{"formula": "aqueous oxidation of the Si-H bond of Si(OH)-H on an edge of a ten-atom cage cut from silicon and capped with H, as on a (100) face (a cluster model of silicon) by ClO⁻", "case": "stepwise oxidative pathway, 1 M etchant, 3 added explicit waters", "xc": "PBE0-D3(BJ)/SMD//B3LYP-D4", "remark": "this method missed its lab check; the change with temperature is unreliable; only the oxidant's O transfer was searched, and its Cl transfer may be much faster", "common logarithm of the transition-state theory (TST) rate per bond per second in 1 molar etchant at 80 °C": 3.9}
{"formula": "a single Co adatom at a close-packed step of Rh(100)", "xc": "transition-state theory on RPBE with PBEsol's prefactor", "remark": "the same calculation in r2SCAN+rVV10 missed its lab check on barriers", "step-down hop rate per path at 25 °C [s⁻¹]": 2.8e-05, "step-down hop rate per path at 100 °C [s⁻¹]": 0.077, "step-down hop rate per path at 250 °C [s⁻¹]": 640, "step-down hop rate per path at 400 °C [s⁻¹]": 96000}